{"formula": "rebonded SB steps on clean Si(001)-(2×1)", "case": "reaction SiH4(g) → SiH3* + H* (dissociative adsorption) at two neighbouring rebonded atoms at a step's foot (bare Si and bare Si), 4.73 nm² supercell", "xc": "RPBE//r2SCAN+rVV10", "remark": "r2SCAN+rVV10 missed its lab check on barriers; a structure isn't fully relaxed; its electronic state is in doubt; the steps were kept buckled, though a level form with spins is lower in some methods", "reverse barrier [eV]": 1.93}
{"formula": "α-cristobalite SiO₂(101) with 4.9 single Si-OH groups per nm²", "case": "etch step (*NH)(*O)2SiF + H(g) → (*O)2SiHF + *NH• (H• breaking the Si-N back bond, from the Si side; NH in place of one of the site's O neighbours), 1.63 nm² supercell", "xc": "r2SCAN+rVV10", "remark": "this method missed its lab check on barriers; semilocal DFT tends to lower or remove radicals' barriers; the product is barely a minimum; the saddle may be that of another motion", "reverse barrier [eV]": 0.03}